First-principles data

PBEsol gives the V_{Si}⁰ defect in fluorite-type cobalt disilicide (24-atom simulation cell) a density of states within about 0.4 eV of the Fermi level of 0.437 states/eV per atom.